First-principles data

CuAu-ordered Ga₀.₅Al₀.₅N ((001) in-plane biaxial strain of +2.4%, no out-of-plane cell relaxation) was studied in PBE, where its hole effective mass mh* harmonically averaged over directions equals 0.475 mₑ.